crystal, space group, case, expt., theory, remark, result
NdHf3S6, I41/amd, (110) surface, -, r2SCAN meta-GGA, -, WF 3.52 eV
PbPtSe3, Cmcm, -, -, Boltzmann equation in r²SCAN+rVV10, -, fractional contribution of intermode tunnelling to κph at T = 300 K from the phonon Boltzmann equation in r2SCAN 2.85 %; mean fractional phonon linewidth at T = 300 K from r²SCAN Boltzmann transport calculations 1.49 %
Mg2Ni20GeB6, Fm-3m, -, -, r2SCAN meta-GGA, -, density 7.91 g/cm3; E_hull (compound itself excluded from the hull) 6 meV/atom; E_coh 5.02 eV atom⁻¹; electronic DOS g(EF) 0.42 per eV per atom
NiPd₃O₈(011̄5) surface, R3̄m, ISPIN = 1, -, r2SCAN meta-GGA, may be polar, surface energy 1.69 J/m^2
MnCrNbO₆, P312, -, -, r2SCAN meta-GGA, -, volume 10.0 Å3/atom
RuPtIn₂, Fm3̄m, -, -, "Meep, on r²SCAN+rVV10", -, dense-line contrast of the mask 93.7 %; reticle-induced offset in best focus between two pitches 6.6 nm
CuRhTe2, P-3m1, -, -, r2SCAN meta-GGA, -, "phonon-limited resistivity at 300 K along the most conductive direction (r2SCAN) 33.18 μΩ-cm; resistivity anisotropy ρ_max/ρ_min (r2SCAN) 1.26; ρph(77 K) from Ziman's formula with r2SCAN 6.84 μΩ-cm; phonon-limited temperature coefficient of resistivity α (r2SCAN, 300 K) 0.349 % per K; Drude momentum relaxation time at T = 300 K calculated with r²SCAN 9.3 fs; Drude plasma frequency calculated with r2SCAN 3.84 eV"
AgAlGeO₄, I4̄, -, -, "r²SCAN+rVV10, without spin-orbit coupling, over all directions", -, conduction-band effective mass 0.38 m₀
Li₂Rh, P6₃/mmc, -, -, r2SCAN meta-GGA, -, bulk elastic modulus 57 GPa
CaY₃Se₄, Pm3̄m, -, -, r2SCAN meta-GGA, -, E_f -2.08 eV atom⁻¹
Ge₂As₂Se, Cmc2₁, -, -, r²SCAN+rVV10, -, net magnetic moment μ 0.00 μ_B/atom
Re2B3, R-3m, (10-17) surface, -, r²SCAN+rVV10, -, WF 5.27 eV
MgCdSb₄, F222, "temperature: 600, bands: hse06, carriers: electrons, doping: 19", -, "strained cells' levels (r²SCAN, without spin-orbit coupling)", -, deformation potential Ξ of the conduction band 3.2 eV
ZrTiN₂, R3̄m, -, -, r2SCAN meta-GGA, -, bulk elastic modulus 270 GPa
CoNi₂Ga₇, I4/mmm, spin-orbit: if heavy, -, r2SCAN meta-GGA, -, "logarithmic average phonon frequency ω_log in r2SCAN, including any spin-orbit correction 14.4 meV; London magnetic penetration depth of the defect-free crystal (r2SCAN plus any SOC correction) 67 nm; coherence length ξ of the defect-free superconductor from r2SCAN, with any correction for spin-orbit interaction 142 nm; spread of the SC gap Δ(k) over the FS (r2SCAN, incl. any SOC correction) 25 %; electron–phonon coupling constant times mean square phonon energy (r2SCAN, including any spin–orbit correction) 185 meV²"
AgCuF5, P-1, -, -, r2SCAN meta-GGA, -, E_f -1.53 eV atom⁻¹
Ti₃Ta₂V₄WO₂₀, Cmm2, -, -, r²SCAN+U, the magnetic order is undecided, maximum atomic magnetic moment μ_max 1.52 μB; magnetisation μ0M 0.14 T; energetic preference for ferromagnetism over the lowest-lying alternative ordering -9 meV per magnetic atom
YRh₂In(110) surface, Fm3̄m, -, -, r2SCAN meta-GGA, -, WF 3.86 eV
ZnSb₂, I4₁22, -, -, r²SCAN+rVV10, -, elastic shear modulus 22 GPa; Young's modulus of elasticity 56 GPa
AgBi₅Te₂, P3̄m1, -, -, r²SCAN+rVV10, -, E_f -0.09 eV atom⁻¹
Hg2SiSe4, Pc, -, -, HSE06 hybrid DFT, -, calculated energy gap 1.69 eV
MgGa2GeN4, I-4, -, -, r2SCAN meta-GGA, -, net magnetic moment μ 0.00 μ_B/atom
MgZnS₂, P4̄m2, -, -, HSE06 hybrid DFT, -, "calculated smallest direct band-gap energy Eg,dir 3.82 eV"
SrLa4Pb2GeBi, C2/m, (11-3) surface, -, r2SCAN meta-GGA, -, WF 3.15 eV
CaSc₃O₃N, Pm3̄m, -, -, r2SCAN meta-GGA, -, "lowest principal plasma energy 5.52 eV; Ep,mid/Ep,max of the three principal plasma energies 1; solar absorptance of a flat surface 25 %; luminous transmittance in daylight (10 nm film) 91 %; −Re(ε)/Im(ε) at a wavelength of 633 nm 6.55; R(633 nm) 89 %"
BeCdZn₂P₄, Pc, -, -, r2SCAN meta-GGA, -, volume 17.2 Å3/atom
Cs6PdTa4F28, P-1, -, -, r²SCAN+rVV10, -, elastic shear modulus 6 GPa; Young's modulus of elasticity 17 GPa
alpha-PbO2-type germanium dioxide, Pbcn, element: Ge, -, harmonic phonons in HSE06 (as a correction to r²SCAN's), -, HSE06 rms displacement of Ge along one axis at 0 K 0.0313 Å; HSE06 rms displacement of Ge along one axis at 298 K 0.049 Å
BiTe₂, C2/m, -, -, HSE06 hybrid DFT, -, "calculated smallest direct band-gap energy Eg,dir 0.72 eV"
HfTiTa4O8N4, P21, -, -, "Meep, on r²SCAN with the gap of HSE06", -, efficiency of one zone of a flat lens at a wavelength of 532 nm 67 %
Ba₂Te₇O₁₆, P2, -, -, HSE06 hybrid DFT, -, volume 20.4 Å3/atom
InN, F-43m, -, "band gap = 0.61 eV (zincblende, direct)", HSE06 hybrid DFT, -, "calculated smallest direct band-gap energy Eg,dir 0.50 eV"